clean molybdenum (110) versus OH-terminated amorphous SiO$_{2}$ (4.1 OH/nm²), initial uptake of Si(NCO)4 with no inhibitor, P$_{prec}$ = 10 Pa by transition-state theory on rev-vdW-DF2//r2SCAN+rVV10 (no better than guessing on published processes) (remark: this method missed its lab check on sticking probabilities; first steps on ideal surfaces, not a film's selectivity; one patch of a glass that a learned potential made; the reference surface relaxed to a lower form; the slab has a lower form; this approach missed its lab check on selectivity; uptake on Mo(110) may be too high) => log10 of the ratio of the uptake rate on Mo(110) to that on SiO$_{2}$ at 150 °C 11.0, log10 of the ratio of the uptake rate on Mo(110) to that on SiO$_{2}$ at 250 °C 10.4, log10 of the ratio of the uptake rate on Mo(110) to that on SiO$_{2}$ at 350 °C 10.0